Computed values

* LiYPdGe (space group F$\bar{4}$3m): MVS hole effective mass (harmonic mean over directions) 0.171 m0
* TiIn (space group P4/mmm), on the lattice of TiAl: r2SCAN meta-GGA DOS within ~0.2 eV of E$_{F}$ 0.597 states/eV per atom, average v$_{F}$ 4.522 10⁵ m/s, direction-averaged Drude plasma frequency 4.773 eV, intraband plasma energy for polarisation parallel to the basal plane 5.169 eV, intraband plasma frequency ω$_{p}$ (E ∥ c) 3.861 eV, orientation-averaged ρλ product 10.88 10⁻¹⁶ Ω m²
* NaAu$_{3}$HfTe$_{4}$ (space group P$\bar{4}$3m): AM05+SOC theoretical E$_{g}$^dir 0.779 eV
* Be$_{2}$Sn$_{2}$P$_{3}$As (space group C2): TPSSh theoretical E$_{g}$^dir 1.516 eV
* MgPb2I6 (space group C2/m), -1.5% uniaxial strain along [010]: PET-MAD-S 1.6+D3(BJ) (machine-learned potential) min. optical phonon freq. at Γ (imag. as negative) 17.72 cm-1
* Sr2MnO2Cl2 (space group I4/mmm): SevenNet-l3i5 (machine-learned potential) (remark: without LO-TO splitting) ω$_{max}$(Γ) 459 cm-1
* CaAu2Al (space group R-3m): PET-OMAD-S (machine-learned potential) (remark: without LO-TO splitting) ω$_{max}$(Γ) 270 cm-1
* Cs2BaSrCl6 (space group P4/m): HSE06 hybrid DFT largest normal-mode wavenumber at the simulation cell's Brillouin-zone center 222.1 cm-1
* ScSb$_{2}$Se$_{2}$S$_{2}$Br (space group C2/m), +2% strain along the [010] axis, no transverse cell relaxation: r2SCAN+D3(BJ) min. optical phonon freq. at Γ (imag. as negative) 40.47 cm-1
* Cs$_{2}$CaMgAs$_{2}$ (space group P$\bar{4}$m2): PET-OMat-S (machine-learned potential) incompressibility 19 GPa
* antiperovskite ZnCo$_{3}$N: r2SCAN+rVV10 (remark: doubtful: the cell and its end members may not have kept one structure) energy of mixing ΔE$_{mix}$ (reference states: Co$_{4}$N and Zn$_{4}$N, both in space group Pm$\bar{3}$m) -218.0 meV per atom
* Mg$_{2}$GeO$_{4}$ (space group Fd$\bar{3}$m), uniaxial [001] strain of +1.5%: rigid-ion Morse (force field) min. optical phonon freq. at Γ (imag. as negative) 191.3 cm-1
* MgTiRu$_{2}$ (space group P4/mmm): PET-OMat-S (machine-learned potential) (remark: without LO-TO splitting) ω$_{max}$(Γ) 309 cm-1
* TaNbPt2Pd8 (space group C2/m), +4.5% uniaxial strain along [100]: r2SCAN meta-GGA largest Pt–ligand distance in the first coordination shell 2.840 Å, average strain perpendicular to the loading direction -1.552 %
* Cd$_{2}$ZrN$_{2}$ (space group P$\bar{3}$m1): PET-OMAD-S (machine-learned potential) (remark: doubtful: the cell is unstable against strain in DFT) C$_{11}$ 261.6 GPa, C$_{12}$ 87.29 GPa, C$_{13}$ 72.71 GPa, C$_{33}$ 199.4 GPa, C$_{44}$ -41.76 GPa
* WCrO$_{4}$ (space group Immm): MGGAC net magnetization 0.00 μB/atom
* AgCu$_{2}$AlO$_{4}$ (space group I$\bar{4}$2m): HISS theoretical E$_{gap}$ 3.25 eV
* MgScCuSn (space group F$\bar{4}$3m): HISS theoretical E$_{gap}$ 0.00 eV
* Sr$_{3}$S$_{2}$Se (space group P$\bar{3}$m1): r2SCAN meta-GGA heat of formation -2.43 eV per atom
* Ge$_{3}$Si$_{3}$C$_{2}$ (space group Pmm2), at 1.5 gigapascals: DFT-LDA DOS within ~0.2 eV of E$_{F}$ 0.079 states/eV per atom
* zinc-blende GaSb (space group F-43m), at 3 GPa: DFT-LDA V/N 26.3 Å³/atom
* NbAgCo$_{3}$Ni (space group R3m), +1.5% equibiaxial strain in (0001), other strain components zero: vdW-DF-cx net magnetization 0.47 μB/atom
* BaCu$_{2}$Si (space group P6$_{3}$/mmc): r2SCAN+SOC DOS within ~0.2 eV of E$_{F}$ 0.382 states/eV per atom
* ZrSc$_{5}$C$_{3}$ (space group Cm): r2SCAN+rVV10 V/N 17.4 Å³/atom
* BaSrCa$_{2}$S$_{8}$ (space group P2): DFT (PBEsol) average high-frequency dielectric constant 6.112, isotropically averaged refractive index n(λ → ∞) 2.472
* ZnSnAsSb (space group I212121): r2SCAN meta-GGA D$_{calc}$ 5.575 g/cm³, avg. NN distance r$_{NN}$ 2.570 Å, unit-cell parameter a 6.081 Å, lattice parameter b 6.094 Å, lattice constant c 12.24 Å, Zn-site bond length averaged over the 4 nearest neighbours 2.560 Å
* Cs$_{2}$MnF$_{5}$ (space group P4/mmm): DFT (PBEsol) net magnetization 0.00 μB/atom
* cubic perovskite BaOsO$_{3}$, at 8 gigapascals: CHGNet 0.3.0 (machine-learned potential) min. optical phonon freq. at Γ (imag. as negative) 96.13 cm-1
* MgPdGa (space group I4mm): DFT (PBEsol) DOS within ~0.2 eV of E$_{F}$ 0.282 states/eV per atom, average v$_{F}$ 8.612 10⁵ m/s, arithmetic mean of the Voigt and Reuss shear moduli 40.89 GPa, VRH-averaged elastic modulus E 106.9 GPa, C$_{11}$ 129.7 GPa, C$_{12}$ 103.4 GPa
* Ba$_{2}$AsTaO$_{6}$ (space group Fm$\bar{3}$m): r2SCAN meta-GGA (remark: without LO-TO splitting) ω$_{max}$(Γ) 775 cm-1
* Lu$_{2}$In$_{2}$GaN$_{5}$ (space group R$\bar{3}$m): DFT (PBEsol) incompressibility 187 GPa
* Ca2AlNbO6 (space group I4/m): DD-r2SCANH+SOC theoretical E$_{g}$^dir 5.919 eV